* skutterudite PrOs4Sb12: r²SCAN K0 110 GPa
* rhombohedral TiGeO3 (R-3): r2SCAN+U+rVV10 K0 49 GPa
* tetragonal MgCuGe (P4/nmm): r²SCAN K0 83 GPa
* tetragonal CoGa4Al (I4/mcm): r²SCAN K0 101 GPa
* tetragonal ordered ScIn0.2Al0.8 (P4/mmm): r²SCAN K0 80 GPa
* orthorhombic Mg8Ga2Al (Immm): r²SCAN K0 47 GPa
* orthorhombic CoSO4 (Pnma): r2SCAN+U K0 84 GPa
* Sr2ZnSi2 (C2/m): r²SCAN K0 48 GPa
* monoclinic Mn3NiP4 (Pm): r²SCAN K0 112 GPa
* Ag4Bi3InS8 (R-3m): r²SCAN K0 68 GPa
* hexagonal LaY2Al6 (P6/mmm): r²SCAN K0 71 GPa
* Fe3O4F2 (C2/m): r2SCAN+U K0 158 GPa
* CuCrSbO6 (P42nm): r2SCAN+U K0 216 GPa
* triclinic (XeF2)(N2O4) (P-1): r2SCAN+rVV10 K0 14 GPa
* orthorhombic SrPdSi2 (Cmcm): r²SCAN K0 85 GPa
* orthorhombic CuInTe2 (Pmn21): r2SCAN+rVV10 K0 50 GPa; vs expt.: CuInTe2 (chalcopyrite, I-42d): bulk modulus 45.4 GPa
* rhombohedral MgAl10O16 (R3m): r²SCAN K0 208 GPa
* La5Co2Al2 (Pbam): r²SCAN K0 49 GPa
* TaNbSe4 (P-6m2): r2SCAN+rVV10 K0 45 GPa
* tetragonal Sc5Ru4Zn (P4/mmm): r²SCAN K0 127 GPa
* monoclinic Y(SeO4)F (C2/m): r²SCAN K0 75 GPa
* monoclinic Sr2Ag2In (C2/c): r²SCAN K0 40 GPa
* monoclinic Cu(OH)F (P21/c): r2SCAN+rVV10 K0 83 GPa
* monoclinic Co2Ni5Pt5 (C2/m): r²SCAN K0 232 GPa
* rhombohedral K2MnU3O11 (R-3c): r2SCAN+U K0 103 GPa
* hexagonal Ta2Zn3Al (P63/mmc): r²SCAN K0 169 GPa
* orthorhombic MoN2F5 (Immm): r2SCAN+U+rVV10 K0 18 GPa
* Sc4RuRh2 (R-3m): r²SCAN K0 115 GPa
* rhombohedral C6H14Cl6N2Pt (R-3m): r2SCAN+rVV10 K0 21 GPa
* tetragonal La2W2N5 (P4/mmm): r²SCAN K0 213 GPa
* trigonal BaTaNbS6 (P3): r2SCAN+rVV10 K0 33 GPa
* rhombohedral LaScAs2 (R-3m): r²SCAN K0 78 GPa